Simulation summary

Formula & Symmetry & System & Method & Remark & CBM effective mass [m_e] & experiment \\
\hline
Mg₄Rb₂Cs₂Sb₃As & No. 107 & keeping the Cs₂K₂Mg₄Sb₃As lattice & SCAN & - & 0.32 & - \\
BeSe & P-3m1 & - & GLLB-SC & - & 0.48 & - \\
GeH₃Cl & No. 36 & - & MS0 & - & 0.61 & - \\
alpha-UH₂O₄ & - & - & TASK & doubtful & 4.51 & - \\
Ca2ZnWO6 & Fm-3m & - & PBEsol & doubtful & 1.71 & - \\
NaNbO3 & Pm-3m & - & HSE06 & doubtful & 0.41 & - \\
Rb₂SBr₄ & No. 139 & - & PBEsol & - & 0.64 & - \\
C₂H₈FN₄O₄P & No. 9 & - & rVV10 & doubtful: the cell isn't fully relaxed & 3.39 & - \\
C₂₆H₂₆S₂ & No. 2 & under 4 GPa pressure & mTASK & - & 2.66 & - \\
XeF₄ & No. 87 & - & r2SCAN+D3(BJ) & - & 2.04 & - \\
AuAgLa₂O₄ & No. 2 & uniaxial strain ε = +2% along [010] & HSE06 & - & 0.59 & - \\
InScY₂Na₄S₈ & No. 12 & - & r2SCAN & - & 0.32 & - \\
Nb₂O₅ & No. 2 & under 16 GPa pressure & r2SCAN+rVV10 & - & 1.30 & Nb2O5 (α): electron mass 4 m_e (oxygen-deficient, n-type, Seebeck effect) \\
Li₂MgSiS₄ & No. 121 & - & HSE06 & - & 0.51 & - \\
Pb3SnTe4 & C2/m & - & MS2 & doubtful & 0.13 & - \\
KP₃O₈ & No. 12 & - & LDA & - & 0.99 & - \\
C₆H₁₁NSe₅ & No. 1 & - & r2SCAN+D3(BJ) & doubtful & 2.40 & - \\
PbZrSn₂O₆ & No. 99 & under 5 GPa pressure & HSE06 & - & 0.32 & - \\
SnKAs & No. 186 & +2% biaxial (10-10) strain at constant perpendicular cell length & LDA & - & 0.11 & - \\
K₂SI₃Br₃ & No. 42 & biaxial ε∥ = +2.4%, (001) plane & PBEsol+D3 & - & 0.30 & - \\
SnHfPb₂O₆ & No. 123 & - & PBEsol & - & 0.28 & - \\
K5AgO2Se & P4/mmm & +2% uniaxial strain along [001] & HSE06 & - & 0.56 & - \\
MnLi2SiTe4 & I-42m & - & PBEsol & - & 0.95 & - \\
CdK₂SiTe₄ & No. 42 & biaxial ε∥ = +2.25%, (010) plane & PBEsol & doubtful: the k-points may have missed a band edge, or a crossing of bands & 0.50 & - \\
orthorhombic tridymite (SiO₂) & No. 20 & - & GLLB-SC & - & 0.60 & SiO2 (amorphous): electron mass 0.5 m_e (film, tunnelling effective mass, thermally grown thin oxide, Fowler-Nordheim tunnelling) \\
InB₃N₄ & No. 38 & - & HSE06 & doubtful: two programs disagree under PBEsol & 0.81 & - \\
HgPb₅SeTe₅ & No. 156 & - & LAK & doubtful & 0.18 & - \\
Al6MoO12 & R-3 & - & PBEsol & doubtful & 6.12 & - \\
Pt₃Na₂O₄ & No. 71 & - & AM05 & doubtful & 1.58 & - \\
Cs₃AsS₄ & No. 217 & - & PBEsol & doubtful & 0.62 & - \\
ZnN₆ & No. 5 & under 6 GPa pressure & PBEsol & - & 0.90 & - \\
Li2O & Pnma & - & HSE06 & doubtful: the differences between the cells may be largely numerical noise or rounding & 0.77 & - \\